First-principles data

According to DFT (r2SCAN), a neutral Ru vacancy in SrRuFeGe2 in I-4m2 (25-atom cell) has a mean outward shift of the defect site's first shell of neighbours of -0.189 Å and a largest shift of a host atom of 0.263 Å.
According to DFT (r2SCAN), a neutral vacant hafnium site (VHf) in tetragonal CuPt6Hf in #123 (32-atom supercell) has a mean outward shift of the defect site's first shell of neighbours of -0.043 Å and a largest shift of a host atom of 0.054 Å.
According to DFT (r2SCAN), a neutral vacant aluminum site (VAl) (next to 9 Al, 1 Co and 4 Ru) in tetragonal Al3CuCo3Ru in #99 (32-atom supercell) has a mean outward shift of the defect site's first shell of neighbours of -0.047 Å and a largest shift of a host atom of 0.250 Å.
According to DFT (r2SCAN), a neutral vacant indium site (VIn) (site 1 of 2) in tetragonal Ga3In5Te8 in #139 (32-atom supercell) has a mean outward shift of the defect site's first shell of neighbours of 0.039 Å and a largest shift of a host atom of 0.051 Å.
At the DFT (r2SCAN) level, a neutral vacant gallium site (VGa) in monoclinic GaIn2Mg5 in #12 (32-atom supercell) shows a mean outward shift of the defect site's first shell of neighbours of 0.038 Å and a largest shift of a host atom of 0.177 Å.
At the DFT (r2SCAN) level, a neutral vacant rhodium site (VRh) in tetragonal AlRh2W in #123 (32-atom supercell) shows a mean outward shift of the defect site's first shell of neighbours of -0.037 Å and a largest shift of a host atom of 0.078 Å.
At the DFT (r2SCAN) level, a neutral vacant nickel site (VNi) (site 2 of 2) in hexagonal GaNi6Ta in #187 (24-atom supercell) shows a mean outward shift of the defect site's first shell of neighbours of -0.019 Å and a largest shift of a host atom of 0.097 Å.
At the DFT (r2SCAN) level, a neutral magnesium-on-indium antisite (MgIn) in tetragonal AlIn2Mg9 in #123 (48-atom supercell) shows a mean outward shift of the defect site's first shell of neighbours of 0.012 Å and a largest shift of a host atom of 0.016 Å.
According to DFT (PBEsol), a neutral platinum-on-lanthanum antisite (PtLa) in tetragonal Sn3AuPt4La2 in #115 (30-atom supercell) has a mean outward shift of the defect site's first shell of neighbours of -0.009 Å and a largest shift of a host atom of 0.262 Å.
At the DFT (r2SCAN) level, a neutral Hg vacancy in BaHg2 in Imma (24-atom cell) shows a mean outward shift of the defect site's first shell of neighbours of -0.012 Å and a largest shift of a host atom of 0.172 Å.
According to DFT (r2SCAN), a neutral vacant arsenic site (VAs) (site 1 of 4) in orthorhombic Al3In2PAs4 in #44 (30-atom supercell) has a mean outward shift of the defect site's first shell of neighbours of -0.145 Å and a largest shift of a host atom of 0.794 Å.
According to DFT (r2SCAN), a neutral vacant nitrogen site (VN) in tetragonal Y4CNO2 in #139 (32-atom supercell) has a mean outward shift of the defect site's first shell of neighbours of 0.074 Å and a largest shift of a host atom of 0.074 Å.
According to DFT (r2SCAN), a neutral vacant germanium site (VGe) (next to 1 C) in hexagonal SnGe2C in #187 (32-atom supercell) (remark: doubtful: the result may have an error that comes from the set-up or the analysis) has a mean outward shift of the defect site's first shell of neighbours of 0.191 Å.
According to DFT (r2SCAN), a neutral vacant thallium site (VTl) in tetragonal AlTlLi2Se4 in #82 (40-atom supercell) has a mean outward shift of the defect site's first shell of neighbours of -0.505 Å and a largest shift of a host atom of 0.984 Å.
At the r2SCAN+D3(BJ) level, a neutral vacant sulfur site (VS) in trigonal Pt2SSe3 in #156 (24-atom supercell) shows a mean outward shift of the defect site's first shell of neighbours of 0.084 Å and a largest shift of a host atom of 0.187 Å.
According to r2SCAN+D3(BJ), a neutral vacant indium site (VIn) (site 3 of 5) in trigonal GaIn5Se4S2 in #156 (36-atom supercell) has a mean outward shift of the defect site's first shell of neighbours of -0.779 Å and a largest shift of a host atom of 1.365 Å.
According to r2SCAN+rVV10, a neutral selenium-on-tantalum antisite (SeTa) in trigonal TaHf2S4Se2 in #156 (36-atom supercell) has a mean outward shift of the defect site's first shell of neighbours of 0.086 Å and a largest shift of a host atom of 0.372 Å.
At the hybrid DFT (HSE06) level, a neutral Se vacancy (site 2 of 2) in Cd3SSeTe in Pm (24-atom cell) shows a mean outward shift of the defect site's first shell of neighbours of -0.205 Å and a largest shift of a host atom of 0.837 Å.
According to DFT (r2SCAN), a neutral vacant scandium site (VSc) in orthorhombic CrIrSc2O8 in #65 (24-atom supercell) has a mean outward shift of the defect site's first shell of neighbours of 0.195 Å and a largest shift of a host atom of 0.629 Å.
At the DFT (r2SCAN) level, a neutral N vacancy (next to 3 Al and 2 Sc) in ScAl2N3 in P-6m2 (48-atom cell) shows a mean outward shift of the defect site's first shell of neighbours of 0.013 Å and a largest shift of a host atom of 0.080 Å.
At the DFT (r2SCAN) level, a neutral strontium-on-rubidium antisite (SrRb) in tetragonal CdSrRb2As2 in #115 (24-atom supercell) shows a mean outward shift of the defect site's first shell of neighbours of -0.060 Å and a largest shift of a host atom of 0.244 Å.
According to DFT (r2SCAN), a neutral As vacancy (site 2 of 2) in Ga6P3As2Sb in Pm (24-atom cell) has a mean outward shift of the defect site's first shell of neighbours of -0.249 Å and a largest shift of a host atom of 0.948 Å.
According to DFT (PBEsol), a neutral vacant cobalt site (VCo) (4-fold site) in tetragonal PtCo3La2As4 in #115 (30-atom supercell) has a mean outward shift of the defect site's first shell of neighbours of 0.095 Å and a largest shift of a host atom of 0.117 Å.
According to DFT (r2SCAN), a neutral P vacancy (next to 3 Ga and 1 In) in InGa2P2Sb in Cm (36-atom cell) has a mean outward shift of the defect site's first shell of neighbours of -0.133 Å and a largest shift of a host atom of 0.822 Å.
According to hybrid DFT (HSE06), a neutral vacant antimony site (VSb) in tetragonal KSb4F13 in #82 (36-atom supercell) has a mean outward shift of the defect site's first shell of neighbours of 0.895 Å and a largest shift of a host atom of 1.817 Å.
At the DFT (r2SCAN) level, a neutral vacant platinum site (VPt) (5-fold site) in tetragonal ZnPt2CaSi in #129 (30-atom supercell) shows a mean outward shift of the defect site's first shell of neighbours of -0.033 Å and a largest shift of a host atom of 0.077 Å.
According to DFT (r2SCAN), a neutral vacant platinum site (VPt) (site 2 of 3) in tetragonal AlGa3Pt4Ca2 in #115 (30-atom supercell) has a mean outward shift of the defect site's first shell of neighbours of -0.139 Å and a largest shift of a host atom of 0.142 Å.
At the DFT (r2SCAN) level, a neutral vacant platinum site (VPt) in monoclinic PtLa2Si2 in #12 (30-atom supercell) shows a mean outward shift of the defect site's first shell of neighbours of 0.103 Å and a largest shift of a host atom of 0.141 Å.
According to DFT (r2SCAN), a neutral gold-on-palladium antisite (AuPd) in hexagonal Au2Pd3Sr in #191 (36-atom supercell) has a mean outward shift of the defect site's first shell of neighbours of 0.024 Å and a largest shift of a host atom of 0.037 Å.
At the DFT (PBEsol) level, a neutral vacant boron site (VB) in orthorhombic CoCrB in #69 (36-atom supercell) shows a mean outward shift of the defect site's first shell of neighbours of -0.014 Å and a largest shift of a host atom of 0.055 Å.
At the DFT (PBEsol) level, a neutral chromium-on-tantalum antisite (CrTa) (site 1 of 2) in monoclinic Ta3CrTi2C6 in #12 (24-atom supercell) shows a mean outward shift of the defect site's first shell of neighbours of -0.040 Å and a largest shift of a host atom of 0.098 Å.
At the DFT (r2SCAN) level, a neutral vacant nitrogen site (VN) (next to 1 Sc and 5 Y) in monoclinic GaSc2Y3N6 in #8 (36-atom supercell) shows a mean outward shift of the defect site's first shell of neighbours of 0.078 Å and a largest shift of a host atom of 0.121 Å.